Simulation summary

When InGa2Te2Se (space group Cm) (+3% biaxial strain in the (001) plane) is calculated with r2SCAN+D3(BJ), the V/N is 32.0 A^3/atom.
When InPd2Ga (space group Cmcm) is calculated with HSE06 hybrid DFT, the V/N is 16.1 A^3/atom.
We ran DFT (PBEsol) on cubic Ni₇Mn (space group Fm-3m) ((001) plane strained biaxially by -0.75%) and found that its density of states within about 0.2 eV of the Fermi energy is 1.247 states/eV per atom, its degree of spin polarisation around E_F is -54.19 %, its maximum site-projected spin moment is 3.141 Bohr magnetons, its E(ε) − E(0) is 1.118 meV/atom and its mean biaxial stress (tension positive) is -2.211 GPa.
When cubic InNiPdAl (space group F-43m) is calculated with r2SCAN meta-GGA, the density of states within about 0.2 eV of the Fermi energy is 0.364 states/eV per atom, the average band velocity magnitude at E_F is 9.077 10⁵ m/s, the isotropically averaged Drude plasma energy is 7.519 eV and the directionally averaged resistivity–mean free path product is 8.249 10⁻¹⁶ Ω m².
We ran SevenNet-l3i5 (machine-learned potential) on orthorhombic Cu₂SrO₃ (space group Cmmm) (at a pressure of 10 GPa) and found that its V/N is 12.2 A^3/atom.
When Mg2Y2AgAu3 (space group I4mm) is calculated with HSE12s, the theoretical energy band gap is 0.00 eV.
When TiCuAl2 (space group P4/mmm) is calculated with DFT (PBEsol), the B_0 is 125 GPa.
We ran SevenNet-0 (machine-learned potential) on YScSn2 (space group Amm2) and found that its lowest zone-centre optic mode frequency (negative when imaginary) is 41.82 cm⁻¹.
We ran PET-MAD-S 1.6 (machine-learned potential) on orthorhombic VTiC (space group Cmmm) and found that its V/N is 12.1 A^3/atom.
We ran DFT-LDA on tetragonal PbHf₂ (space group I4/mcm) and found that its density of states within about 0.2 eV of the Fermi energy is 0.407 states/eV per atom.
We ran MACE-MPA-0 (machine-learned potential) on monoclinic ZnSr₂O₂Br₂ (space group C2/m) and found that its B_0 is 42 GPa.
We ran SOGGA on CuMg3Zn2 (space group Amm2) and found that its theoretical energy band gap is 0.00 eV.
We ran HSE06 hybrid DFT on tetragonal Ag₄Mg₂LaSr₅ (space group I4/mmm) and found that its enthalpy of formation is -0.16 eV atom⁻¹.
We ran DFT (PBEsol) on rhombohedral Al₂Ga₅P₃Sb₄ (space group R3m) ((0001) plane strained biaxially by +1.5%) (remark: without LO-TO splitting) and found that its highest Γ-point phonon frequency is 427 cm⁻¹.
We ran SCAN on Rb2AsOF5 (space group I4mm) (-0.5% biaxial strain in the (110) plane) and found that its theoretical energy band gap is 4.06 eV.
We ran MACE-MPA-0+D3(BJ) (machine-learned potential) on monoclinic AuRb₃CsICl₂ (space group Pm) and found that its enthalpy of formation is -1.56 eV atom⁻¹.